Computed values

CuNi3Co2 (100) surface (No. 123), a half layer of Ni termination above Co2Cu / r2SCAN / azimuthally averaged tensile surface stress: 1.5 N/m
Hf2N2S (Immm), interstitial N, in the growth that favours it most / r2SCAN with HSE06 band edges / ΔHf (EF = E_VBM + Eg/2): 3.00 eV
Rb8ZrMo6O24 (C2/m), (010) surface, ending in 2 O over Rb2O2, from the bulk band edges / HSE06 / E_vac − E_VBM: 8.01 eV
AgCsO (No. 139), O-site Cl, at the defect's most favorable μ limit / r2SCAN+rVV10 with HSE06 band edges / defect formation energy at the valence band maximum (q = +1): 1.18 eV
CuBaS3 (100) surface (No. 4), S termination above Ba / r2SCAN+rVV10 / azimuthally averaged tensile surface stress: 0.0 N/m
Zn3Ca2Si (010) surface (No. 69), a half layer of CaZn2 termination above CaZnSi / r2SCAN / WF: 3.34 eV
alpha-Al2O3, complex of Al-site Ti and Al-site C / HSE06 / pair binding energy (Fermi level at the valence band maximum, energy cost of separating the pair): -0.29 eV
TiCa4N4 (No. 2), vacancy on the Ti sublattice / r2SCAN with HSE06 band edges / emission FWHM at 300 K for electron capture in charge state +2: 0.42 eV
V2O5 (No. 9), vanadium self-interstitial / HSE06 / (5+/4+) level relative to the valence band maximum: 1.36 eV / (5+/4+) level's depth below the conduction band minimum: 1.62 eV / (4+/3+) level relative to the valence band maximum: 1.63 eV / (4+/3+) level's depth below the conduction band minimum: 1.35 eV
SrCaCo(PO4)2 (P-1), (001) surface, ending in Co over O / r2SCAN+U / m_loc of the uppermost Co sites: 2.53 μB
CoHoGe2 (001) surface (No. 63), CoHoGe2 termination above CoHoGe2 / r2SCAN / WF: 4.24 eV
α-CaB2H8 (111) surface (No. 70), a half layer of H termination above H, from the bulk band edges / HSE06 / conduction band minimum below the vacuum level: 2.09 eV
SrPdGa3 (Cmcm), (001) surface, ending in SrPdGa over 2 Ga and, on the other side, ending in 2 Ga over SrPdGa / r2SCAN / surface energy averaged over both terminations: 1.07 J/m2 / tensile surface stress averaged over both faces and all in-plane directions: 0.3 N/m
PdSrAs (10-10) surface (No. 194), a half layer of Sr termination above PdAs / r2SCAN / Δz of surface Sr (positive away from the slab center): -0.37 angstrom
quartz-type BAsO4 (P3121), Si on As's site / r2SCAN with HSE06 band edges (remark: further charges may be stable) / zero-phonon line energy E_ZPL for capture of an electron by the defect with charge 0: 4.41 eV / dFC (electron capture, initial charge state 0): 1.35 eV / average phonon energy ⟨ħω⟩ for electron trapping at a defect of charge 0: 105 meV / S (Huang–Rhys, lower bound) for e⁻ capture at q = 0: 12.8 / classical electron capture barrier for charge state 0: 1.75 eV / emission peak energy for radiative electron capture in charge state 0: 3.07 eV
ordered In1.5Al0.5O3 (10-11) surface (No. 148), a half layer of In termination above O and O, from the bulk band edges / r2SCAN / E_vac − E_VBM: 6.32 eV
AgInTiS3 (Cmcm), (010) surface, ending in Ag over In / r2SCAN / Δz of surface Ag (positive away from the slab center): -0.71 angstrom
2H-MoTe2 (P63/mmc), interstitial H / r2SCAN+rVV10 with HSE06 band edges / (1+/0) level relative to the valence band maximum: 1.03 eV / (1+/0) level's depth below the conduction band minimum: 0.16 eV
CdC12N2H10Br2 (1-11) surface (No. 2), 2 H termination above CdC12N2H6Br2, from the bulk band edges / HSE06 / E_vac − E_VBM: 6.81 eV
Cr4CoNiS8 (110) surface (No. 216), a half layer of S termination above a half layer of Cr, a half layer of S and NiCoCr2S4 / r2SCAN / m_loc of the uppermost Cr sites: 2.62 μB / m_loc of the uppermost Co sites: 2.34 μB / m_loc of the uppermost Ni sites: 1.13 μB
Nb0.5Ta0.5ON (No. 14), random substitutional alloy / HSE06 / calculated band gap with SOC: 2.86 eV / calculated Eg (direct): 3.05 eV / calculated bowing parameter b of the energy gap: 0.36 eV
TiLa2CaO6 (010) surface (No. 14), O termination above O and LaO, from the bulk band edges / HSE06 / conduction band minimum below the vacuum level: 1.77 eV
SrRh6Sn3Sb (P-6m2), neutral Sb vacancy, Sb-rich / r2SCAN / E_form: 4.23 eV
Al2Cu2Te3Se (110) surface (No. 5), Se termination above Al, from the bulk band edges / r2SCAN+rVV10 / E_vac − E_VBM: 5.11 eV
α-quartz GeO2 (P3121), Al on Ge's site / HSE06 / emission FWHM at 300 K for electron capture in charge state 0: 0.76 eV
Lu2CuS2O14Te2 (010) surface (No. 2), O termination above 2 O / r2SCAN / Δz of surface O (positive away from the slab center): -0.02 angstrom
La2Si2O7 (No. 12), La-site Eu, at the defect's most favorable μ limit / r2SCAN with HSE06 band edges / ΔHf (EF = E_VBM + Eg/2): 0.42 eV
ZnTi2B2 (010) surface (No. 65), Ti termination above B / r2SCAN / WF: 3.38 eV
C4H8Li2O8 (P-1), F on O's site, site 2i at 0.34 0.23 0.47 / r2SCAN+rVV10 with HSE06 band edges / (1+/0) level relative to the valence band maximum: 3.70 eV / (1+/0) level's depth below the conduction band minimum: 2.75 eV
MgF2 (No. 141), F(i) migration, ion charge: -1, path: the easiest that leads in all three directions / r2SCAN on a learned potential's paths / Em (3D): 0.08 eV
Ho3LiGe2O8F2 (No. 15), vacancy on the O sublattice, at (0.23, 0.41, 0.67), Wyckoff 8f, defect E_form minimized over allowed chemical potentials / r2SCAN with HSE06 band edges (remark: further charges may be stable) / defect formation energy at the valence band maximum (q = +2): -4.75 eV / defect formation energy at the valence band maximum (q = +1): -1.55 eV / defect formation energy at the valence band maximum (q = 0): 1.00 eV
Sc0.25Hf0.75Ge2 (No. 63), random substitutional alloy / r2SCAN / formation energy: -0.52 eV/atom